Calculated properties

At the optB88-vdW level, Pb2MoO5 (space group C2/m) (+3% uniaxial strain along [100], other dimensions held) shows an E_strain of 2.835 meV per atom and a uniaxial stress (+ tensile, − compressive) of 1.749 GPa.

At the PBEsol level, NbVO5 (space group Pm, No. 6) ((001)-plane biaxial strain: +1.6%) shows a volume per atom of 12.6 Å³ per atom.